HSE06 hybrid DFT predicts that a K$_{2}$CdGeSe$_{4}$(0 0 1) slab [No. 121] (10.2 Å thick) has a surface energy of 0.70 J/m².

HISS predicts that the (100) surface of InGa4P2As3 [I-4m2] (6.0 Å film) (remark: doubtful: it includes the strain energy of another functional's geometry) has a surface energy of 0.84 J/m².

PET-OMat-S (machine-learned potential) gives the (100) surface of CdZn4Te5 [I-4] (14.6 Å film) a surface energy of 0.45 J/m².

GGA-PBEsol gives a ScAg$_{2}$Zn(1 1 0) slab [No. 99] (7.0 Å thick) a surface energy of 1.12 J/m².

HSE12s+SOC gives a Ca$_{3}$Ag$_{2}$(1 0 0) slab [No. 127] (16.0 Å thick) (remark: doubtful: it includes the strain energy of another functional's geometry) a surface energy of 0.63 J/m².

SG4 gives a ZnSnBi$_{2}$(1 1 0) slab [No. 122] (4.6 Å thick) (remark: doubtful: it includes the strain energy of another functional's geometry) a surface energy of 0.35 J/m².

BEEF-vdW predicts that an YbPdPb(10-10) slab [No. 189] (20.3 Å thick) (remark: doubtful: it includes the strain energy of another functional's geometry) has a surface energy of 0.80 J/m².

HSE12 gives a CaPd$_{2}$In$_{7}$(1 0 0) slab [No. 139] (4.6 Å thick) (remark: doubtful: it includes the strain energy of another functional's geometry) a surface energy of 0.78 J/m².

PET-MAD-S 1.6 (machine-learned potential) predicts that a Pb$_{2}$CdS$_{3}$(1 0 0) slab [No. 71] (8.0 Å thick) has a surface energy of 0.41 J/m².

r²SCAN+SOC predicts that a cesium tin(IV) chloride(10-10) slab [No. 164] (12.5 Å thick) has a surface energy of 0.13 J/m².

HSE06 hybrid DFT predicts that a Ga$_{2}$BN$_{3}$(1 0 0) slab [No. 44] (8.8 Å thick) (remark: doubtful: it includes the strain energy of another functional's geometry) has a surface energy of 1.44 J/m².

DFT-LDA predicts that a Sc$_{4}$C$_{2}$SSe(11-20) slab [No. 187] (8.6 Å thick) (remark: doubtful: it includes the strain energy of another functional's geometry) has a surface energy of 1.86 J/m².